We ran DFT-LDA on PSeCl (P3m1) and found that its orientationally averaged effective hole mass (harmonic average) is 0.690 m_0, its modulus of rigidity (Hill average) is 23.67 GPa, its Young's modulus (Voigt–Reuss–Hill average) is 58.87 GPa, its elastic modulus C$_{11}$ is 113.0 GPa and its elastic modulus C$_{12}$ is 30.04 GPa.

We ran EV93 on LaScCu2O4 (P-3m1) (remark: doubtful) and found that its orientationally averaged effective hole mass (harmonic average) is 1.553 m_0.

We ran DFT (r2SCAN) on YAgS$_{2}$ (P$\bar{4}$2$_{1}$m) and found that its orientationally averaged effective hole mass (harmonic average) is 0.675 m_0.

When CuInSnTe4 (I-4) is calculated with DFT (r2SCAN), the orientationally averaged effective hole mass (harmonic average) is 0.212 m_0.

When LiTaNb2O8 (Cm) is calculated with DFT (PBEsol) (remark: doubtful), the orientationally averaged effective hole mass (harmonic average) is 3.635 m_0.

When Li$_{2}$TlGaS$_{4}$ (I$\bar{4}$) is calculated with DFT (PBEsol) (remark: doubtful: two programs disagree under PBEsol), the orientationally averaged effective hole mass (harmonic average) is 0.566 m_0.

We ran DFT (PBEsol) on RbKAgSb (Ama2) and found that its orientationally averaged effective hole mass (harmonic average) is 1.644 m_0, its modulus of rigidity (Hill average) is 8.52 GPa, its Young's modulus (Voigt–Reuss–Hill average) is 22.12 GPa, its ω$_{max}$(Γ) of the simulation cell is 194.9 cm-1, its E$_{mix}$ (ref. Rb$_{2}$AgSb and K$_{2}$AgSb, both Cmcm) is 4.381 meV per atom and its Poisson's ratio (Voigt–Reuss–Hill average) is 0.298.

We ran DFT (r2SCAN) on Cd3Mg2SSe4 (R3m) and found that its orientationally averaged effective hole mass (harmonic average) is 0.429 m_0.